DFT results

Formula & Space group & Case & Theory & Result & experiment \\
\hline
MnCu$_{2}$Ag$_{2}$ZnAl$_{2}$ & No. 123 & 2/2 superlattice & PBEsol & ρ$_{calc}$ 7.655 g/cm3; mean nearest-neighbour distance 2.616 Å; a-axis length 4.071 Å; c-axis lattice parameter 13.54 Å; avg. distance from Cu to its 12 NNs 2.655 Å; avg. distance from Ag to its 12 NNs 2.798 Å & - \\
RuIrNi$_{4}$Al$_{2}$C & No. 99 & 1/1 superlattice & r2SCAN & ρ$_{calc}$ 9.426 g/cm3; mean nearest-neighbour distance 2.182 Å; a-axis length 3.741 Å; c-axis lattice parameter 7.479 Å; mean nearest-neighbour distance of Ir 1.996 Å; mean nearest-neighbour distance of Ru 1.904 Å & - \\
GeSeS & P-4m2 & 2 + 2 superlattice & r²SCAN+D3(BJ) & ρ$_{calc}$ 4.266 g/cm3; mean nearest-neighbour distance 2.307 Å; a-axis length 3.574 Å; c-axis lattice parameter 11.20 Å; avg. distance from S to its 2 NNs 2.258 Å; avg. distance from Se to its 2 NNs 2.356 Å & GeSeS (α): density = 4 g/cm³ \\
HfNbSeSTe$_{2}$ & No. 156 & 1/1 superlattice & r²SCAN+rVV10 & ρ$_{calc}$ 6.951 g/cm3; mean nearest-neighbour distance 2.663 Å; a-axis length 3.684 Å; c-axis lattice parameter 12.96 Å; avg. distance from S to its 3 NNs 2.510 Å; avg. distance from Se to its 3 NNs 2.633 Å & - \\